Calculated properties

Mg2Mn2SeTe3 [P-4m2], on the lattice of Mg2Zn2SeTe3 | PBEsol | net moment 1.24 μB per atom
Ca3Zn5S5Se3 [P3m1] | r2SCAN | mean electron mass 0.22 electron masses
TiAsPS6 [R3] | rVV10 | bulk modulus 22 GPa
ZrTiMn4 [F-43m] | PBEsol | density 7.602 g/cm³ | mean distance to the nearest neighbour 2.534 Å | lattice constant a 6.794 Å | mean distance from the Zr site to its 16 nearest neighbours 2.849 Å
Ti7Ge [Pm-3] | rVV10 | computed band gap 0.00 eV
Ti2Co [I4/mmm] | optB88-vdW | net moment 0.06 μB per atom
CdZnO2 [Pmn21] | r2SCAN | lowest optical phonon at the zone centre (negative if imaginary) 57.55 cm⁻¹ | mean lattice thermal conductivity at 300 K 9.559 W/(m K) | mean lattice thermal conductivity at 300 K with a single isotope of each element 9.854 W/(m K)
Ag4Sn [I4/m] | r²SCAN-L (remark: doubtful: it includes the strain energy of another functional's geometry) | energy of formation 0.03 eV per atom
W2VSi6 [Fmmm] | PBEsol | volume 13.1 Å³ per atom
RbIrS2 [R3m] | PET-OMat-S (machine-learned potential) | bulk modulus 67 GPa
Cs3KAu2AsP [Pm], +2% biaxial strain in the (001) plane | DD-r²SCANH | computed smallest direct gap 1.905 eV
platinum ditelluride [Fd-3m] | r2SCAN | density 8.419 g/cm³ | mean distance to the nearest neighbour 2.693 Å | lattice constant a 11.24 Å | mean distance from the Te site to its 3 nearest neighbours 2.693 Å [experimental value: PtTe2 (moncheite, P-3m1): density = 10.16 g/cm³]
Ba2SrCa3As6 [R32] | PBEsol | volume 29.7 Å³ per atom
CaAg2Sn3 [P6/mmm] | HSE06 | energy of formation -0.14 eV per atom
V3Zn6Al2Ga [C2/m], -0.75% biaxial strain in the (001) plane | PBEsol | density of states within about 0.4 eV of the Fermi level 0.398 states/eV per atom | energy relative to the unstrained cell 1.402 meV/atom | mean in-plane stress, positive in tension -2.299 GPa
Na3HF2 [Immm], +1.6% uniaxial strain along [001] | evGW0@r²SCAN | computed smallest direct gap 9.607 eV